First-principles data

When the reaction HfCp(NMe2)3 → C11H22HfN3* + H* (by C-H scission; HfCp(NMe2)3 = (cyclopentadienyl)tris(dimethylamido)hafnium) on bare Pt(111) (1.07 nm² cell) is calculated with r²SCAN+rVV10 (remark: its electronic state is in doubt), the d<sub>TS</sub>(C–H) of the bond cleaved in the reaction is 1.53 Å and the lower bound on the imaginary frequency of the transition state is 902 cm^-1. We ran r²SCAN+rVV10 on the reaction Ru(PhEt)(Et-chd) → C16H21Ru* + H* (by C-H scission, with further changes of bonds; Ru(PhEt)(Et-chd) = (1-ethyl-1,4-cyclohexadiene)(ethylbenzene)ruthenium) on bare C54 TiSi<sub>2</sub>(001) surface (1.57 nm² supercell) (remark: crowded by its periodic images; other bonds change too; the slab has a lower form) and found that its d<sub>TS</sub>(C–H) of the bond cleaved in the reaction is 1.51 Å, its lower bound on the imaginary frequency of the transition state is 805 cm^-1 and its zero-point energy of the transition state less that of the separated reactants is -0.21 eV. We ran r²SCAN+rVV10 on the reaction C4H10N* → C4H9N + H* at a full inhibitor layer of butylamine (bound by BuNH2 → C4H10N* + ½ H2; 5.6 per nm²) on clean TiN(100) (1.78 nm² supercell) and found that its d<sub>TS</sub>(C–H) of the bond cleaved in the reaction is 1.97 Å, its d<sub>TS</sub>(N–Ti) of the bond cleaved in the reaction is 2.13 Å, its lower bound on the imaginary frequency of the transition state is 296 cm^-1 and its ZPE contribution to the barrier height is -0.13 eV. When the reaction Hf(NMe2)4 → C8H23HfN4* + H* (by C-H scission, on the surface's metal atoms; Hf(NMe2)4 = tetrakis(dimethylamido)hafnium) on bare cubic TaN(100), distorted (1.54 nm² supercell) is calculated with r²SCAN+rVV10 (remark: a structure isn't fully relaxed; the ideal slab's distortion is peculiar to this cell), the d<sub>TS</sub>(C–H) of the bond cleaved in the reaction is 1.43 Å, the lower bound on the imaginary frequency of the transition state is 1100 cm^-1 and the zero-point energy of the transition state less that of the separated reactants is 0.05 eV.